First-principles data

crystal; symmetry; expt.; functional; result
LiBeAs (lithium beryllium arsenide); No. 166; -; r2SCAN; net spin moment 0.00 μB/atom
VCsOF₃; No. 100; -; constrained RPA (on PBEsol's bands without spin); "Hubbard parameter U of the frontier d bands in the constrained random-phase approximation 3.9 eV; U_cRPA/W for the frontier d states 4.89; energy cost of moving an electron between two ions divided by the hopping broadening of its orbitals 4.57"
Tl₂CO₃; No. 12; -; r²SCAN+rVV10; net spin moment 0.00 μB/atom
SCl₇I; No. 8; -; r²SCAN+rVV10; "theoretical density 2.41 g cm⁻³; E_compound − E_competing phases 50 meV atom⁻¹; atomization energy per atom 1.84 eV atom⁻¹"
NaMoO₃ (sodium molybdenum oxide); No. 62; -; r2SCAN; volume per atom 11.3 Å^3/atom
Co3Rh4Ga; Im-3m; -; PBE; "theoretical density 10.31 g cm⁻³; E_compound − E_competing phases 117 meV atom⁻¹; atomization energy per atom 5.12 eV atom⁻¹; Fermi-level density of states 1.42 per eV per atom"
Na₁₁Ni₅O₁₆ (sodium nickel oxide); No. 8; -; r²SCAN+U; calculated band gap 0.59 eV
As; No. 221; As (γ, yellow, cubic): formation enthalpy 3.5 kcal/mol (298 K); PBE; ΔE_f 0.12 eV atom⁻¹
Sc₇Mg₃Zr₂Si₈ (scandium magnesium zirconium silicide); No. 10; -; r2SCAN; volume per atom 18.7 Å^3/atom
Ca₂Pb intermetallic; No. 62; -; r2SCAN; "theoretical density 4.88 g cm⁻³; E_compound − E_competing phases -88 meV atom⁻¹; atomization energy per atom 3.05 eV atom⁻¹"
Mg₃NiO₄ (magnesium nickel oxide); No. 221; -; r²SCAN+U+rVV10; "theoretical density 4.41 g cm⁻³; E_compound − E_competing phases -5 meV atom⁻¹"
Pd₂Mn₂SbTe; No. 115; -; r2SCAN; net spin moment 1.52 μB/atom
BaSrThHfO6; R3; -; r2SCAN; calculated band gap 4.93 eV
Ca₂YbTaO₆ (calcium ytterbium tantalum oxide); No. 14; -; r2SCAN; calculated E_g^dir 1.02 eV
Cs₄Mg₃F₁₀ (cesium magnesium fluoride); No. 139; -; HSE06; calculated E_g^dir 8.74 eV
Eu2Pt; Pa-3; -; PBE; "theoretical density 8.68 g cm⁻³; E_compound − E_competing phases 59 meV atom⁻¹; atomization energy per atom 3.87 eV atom⁻¹; Fermi-level density of states 1.20 per eV per atom"
ZrBrCl; No. 11; -; HSEsol; ΔE_f -1.67 eV atom⁻¹
BaPoF4; I4/mcm; -; r2SCAN; "theoretical density 5.88 g cm⁻³; E_compound − E_competing phases 172 meV atom⁻¹; atomization energy per atom 4.24 eV atom⁻¹"
Na₂Au intermetallic; No. 140; -; r2SCAN; "shear modulus of elasticity 12 GPa; modulus of elasticity 32 GPa"
CdHfTeO6; R3; -; r²SCAN+D3; "theoretical density 7.45 g cm⁻³; E_compound − E_competing phases 35 meV atom⁻¹"
CsKAu₂S₄ (cesium potassium gold sulfide); No. 128; -; r2SCAN; volume per atom 27.5 Å^3/atom
CsKCa₂Bi₂ intermetallic; No. 31; -; HSE06; calculated E_g^dir 1.47 eV
elpasolite YLiCs₂Cl₆; -; density 3.31 g/cm³; r²SCAN+rVV10; "theoretical density 3.41 g cm⁻³; E_compound − E_competing phases -28 meV atom⁻¹; atomization energy per atom 4.08 eV atom⁻¹"
ZrPdSb; Pnma; -; PBE; "shear modulus of elasticity 34 GPa; modulus of elasticity 93 GPa"
BeP₂O₄F₄; No. 92; -; HSE06; calculated band gap 8.29 eV
MnBiSe₂Br; No. 62; -; r²SCAN+rVV10; net spin moment 0.00 μB/atom
CaNi(SeO3)2; P-1; -; r²SCAN+U; calculated E_g^dir 3.80 eV
SrCaPb intermetallic; No. 129; -; r2SCAN; "theoretical density 4.65 g cm⁻³; E_compound − E_competing phases 75 meV atom⁻¹; atomization energy per atom 2.92 eV atom⁻¹"
BaCrMnAs₂ (barium chromium manganese arsenide); No. 66; -; r2SCAN; "maximum atomic magnetic moment μ_max 3.83 μB; net magnetization 0.00 T; magnitude of the spin polarization at the Fermi level 0.0 %; min(E_non-FM) − E_FM -290 meV per magnetic atom"
Ti7O10; Cm; -; r²SCAN+U; "maximum atomic magnetic moment μ_max 0.75 μB; net magnetization 0.04 T; magnitude of the spin polarization at the Fermi level 57 %"
CuAu₃ intermetallic; No. 59; -; r2SCAN; "theoretical density 16.81 g cm⁻³; E_compound − E_competing phases 17 meV atom⁻¹; atomization energy per atom 3.55 eV atom⁻¹; Fermi-level density of states 0.27 per eV per atom"
KCuO₂ (potassium copper oxide); No. 63; -; r²SCAN+rVV10; ΔE_f -1.18 eV atom⁻¹